Crystal & Space group & Functional & Result \\
\hline
ordered Mg$_{0.5}$Zn$_{2.5}$Rh$_{2}$ & C2/m, no. 12 & r2SCAN meta-GGA & permittivity at 633 nm (ε1) -4.2; permittivity at 633 nm (ε2) 23 \\
Zn$_{3}$MnSc$_{4}$ & P4/mmm, no. 123 & r2SCAN meta-GGA & colour CIELAB (L*) 72; colour CIELAB (a*) 3; colour CIELAB (b*) -1; colour CIELAB (C*) 3 \\
CsLu2Cu3Se5 & Cmcm & HSE06 hybrid DFT & calculated band gap 2.16 eV \\
Ga$_{4}$La$_{3}$Si$_{2}$ & C2/m, no. 12 & r2SCAN meta-GGA & colour CIELAB (L*) 74; colour CIELAB (a*) 7; colour CIELAB (b*) 6; colour CIELAB (C*) 9 \\